compound  symmetry  functional  ΔEf [eV/atom]  measured
Ag2TiF6 (silver hexafluorotitanate)  P4_2/mnm  DFT (r2SCAN)  -2.59  -
RbCaAs  P4/nmm  r2SCAN+rVV10  -1.04  -
MoCrLaCaO6  Pc  r2SCAN+U  -2.90  -
rock-salt LiBr  Fm-3m  DFT (r2SCAN)  -1.74  formation enthalpy = -83.9 kcal/mol, or -1.82 eV/atom (NaCl type, 298 K)
ordered Mg0.5Cd0.5SiAs2  I-4  DFT (r2SCAN)  -0.31  -
LiBaB3S6  Cc  DFT (r2SCAN)  -1.07  -
hexagonal Li3P  P63/mmc  DFT (r2SCAN)  -0.80  -
CoY2BaO5  Pnma  r2SCAN+U  -3.15  -
Li4O3H3Cl  P2_1/m  DFT (r2SCAN)  -1.73  -
AuIrSe2  R-3m  DFT (r2SCAN)  -0.28  -
rock-salt gallium mononitride  -  DFT (r2SCAN)  -0.18  GaN (P63mc): formation enthalpy = -37.7 kcal/mol (N2 equilibrium pressure)
RuAg6F12  R-3  DFT (r2SCAN)  -1.47  -
KNa3WO5  C2/m  DFT (r2SCAN)  -2.17  -
KZnBH4Cl2  P2_1/m  DFT (r2SCAN)  -0.77  -
TiSn2O6  P42/mnm  DFT (r2SCAN)  -2.32  -
Sr2InRuO6  P21/c  DFT (r2SCAN)  -2.22  -